Calculated properties

We ran LDA on NiRu3GeSi in Pmn21 (remark: doubtful: it includes the strain energy of another functional's geometry) and found that its enthalpy of mixing ΔH_mix from the Pmn21 end members Ni4GeSi and Ru4GeSi is 45.51 meV atom⁻¹.